Computed values

When TaWC2 (P4/mmm) (+1.5% biaxial strain in the (001) plane, other dimensions held) is calculated with PET-OMAD-S (machine-learned potential), the E(ε) − E(0) is 11.75 meV per atom and the average of the two in-plane principal stresses (tension taken as positive) is 11.40 GPa.

We ran MACE-MPA-0 (machine-learned potential) on HfZrGe2O8 (I-4) (-3% biaxial strain in the (001) plane) and found that its E(ε) − E(0) is 26.35 meV per atom and its average of the two in-plane principal stresses (tension taken as positive) is -13.30 GPa.